{"compound": "CoMn3Sc2", "space_group": "C2/m", "method": "r²SCAN", "states at the Fermi level per eV per atom of its element (Sc 3d)": 0.71, "states at the Fermi level per eV per atom of its element (Mn 3d)": 0.63, "states at the Fermi level per eV per atom of its element (Co 3d)": 0.44}
{"compound": "Y2Co2Al", "space_group": "Cmmm", "method": "r²SCAN", "states at the Fermi level per eV per atom of its element (Y 4d)": 0.40, "states at the Fermi level per eV per atom of its element (Co 3d)": 0.33, "states at the Fermi level per eV per atom of its element (Al 3p)": 0.49}
{"compound": "Hf3Zr2Mn", "space_group": "Cmmm", "method": "r²SCAN", "states at the Fermi level per eV per atom of its element (Hf 5d)": 0.29, "states at the Fermi level per eV per atom of its element (Zr 4d)": 0.78, "states at the Fermi level per eV per atom of its element (Mn 3d)": 0.28}
{"compound": "Al2Pt2Zn", "space_group": "P4/mbm", "method": "r²SCAN", "states at the Fermi level per eV per atom of its element (Pt 5d)": 0.17, "states at the Fermi level per eV per atom of its element (Zn 3d)": 0.007, "states at the Fermi level per eV per atom of its element (Al 3p)": 0.20}
{"compound": "N3Sc4Zn", "space_group": "P63/mmc", "method": "r²SCAN", "states at the Fermi level per eV per atom of its element (Zn 3d)": 0.008, "states at the Fermi level per eV per atom of its element (Sc 3d)": 0.57, "states at the Fermi level per eV per atom of its element (N 2p)": 0.031}
{"compound": "Al5Ba5Si", "space_group": "P-6m2", "method": "r²SCAN", "states at the Fermi level per eV per atom of its element (Ba 5d)": 0.25, "states at the Fermi level per eV per atom of its element (Al 3p)": 0.28, "states at the Fermi level per eV per atom of its element (Si 3p)": 0.38}
{"compound": "CSc2Si", "space_group": "C2/c", "method": "r²SCAN", "states at the Fermi level per eV per atom of its element (Sc 3d)": 0.13, "states at the Fermi level per eV per atom of its element (Si 3p)": 0.12, "states at the Fermi level per eV per atom of its element (C 2p)": 0.016}
{"compound": "V3Pd", "space_group": "Cmmm", "method": "r²SCAN", "states at the Fermi level per eV per atom of its element (V 3d)": 0.89, "states at the Fermi level per eV per atom of its element (Pd 4d)": 0.29}
{"compound": "Ir2LaSc2", "space_group": "I4/mmm", "method": "r²SCAN", "states at the Fermi level per eV per atom of its element (La 5d)": 0.74, "states at the Fermi level per eV per atom of its element (La 4f)": 0.075, "states at the Fermi level per eV per atom of its element (Sc 3d)": 0.50, "states at the Fermi level per eV per atom of its element (Ir 5d)": 0.21}
{"compound": "BiMgSc2", "space_group": "P4/mmm", "method": "r²SCAN", "states at the Fermi level per eV per atom of its element (Sc 3d)": 0.23, "states at the Fermi level per eV per atom of its element (Bi 6s)": 0.002, "states at the Fermi level per eV per atom of its element (Bi 6p)": 0.013}
{"compound": "InMgY2", "space_group": "P4/mmm", "method": "r²SCAN", "states at the Fermi level per eV per atom of its element (Y 4d)": 1.25, "states at the Fermi level per eV per atom of its element (In 5s)": 0.004, "states at the Fermi level per eV per atom of its element (In 5p)": 0.22}
{"compound": "GaMnRu2", "space_group": "P4/mmm", "method": "r²SCAN", "states at the Fermi level per eV per atom of its element (Ru 4d)": 0.90, "states at the Fermi level per eV per atom of its element (Mn 3d)": 0.33, "states at the Fermi level per eV per atom of its element (Ga 4s)": 0.020, "states at the Fermi level per eV per atom of its element (Ga 4p)": 0.14}
{"compound": "AlPd5", "space_group": "Pnma", "method": "r²SCAN", "states at the Fermi level per eV per atom of its element (Pd 4d)": 0.53, "states at the Fermi level per eV per atom of its element (Al 3p)": 0.20}
{"compound": "Pd4Sc3Zn", "space_group": "R-3m", "method": "r²SCAN", "states at the Fermi level per eV per atom of its element (Sc 3d)": 0.74, "states at the Fermi level per eV per atom of its element (Pd 4d)": 0.19, "states at the Fermi level per eV per atom of its element (Zn 3d)": 0.007}
{"compound": "Co2Hf4Zn5", "space_group": "P2/m", "method": "r²SCAN", "states at the Fermi level per eV per atom of its element (Hf 5d)": 0.86, "states at the Fermi level per eV per atom of its element (Co 3d)": 0.43, "states at the Fermi level per eV per atom of its element (Zn 3d)": 0.015}
{"compound": "YZrMo4", "space_group": "F-43m", "method": "r²SCAN", "states at the Fermi level per eV per atom of its element (Y 4d)": 0.48, "states at the Fermi level per eV per atom of its element (Zr 4d)": 0.86, "states at the Fermi level per eV per atom of its element (Mo 4d)": 0.60}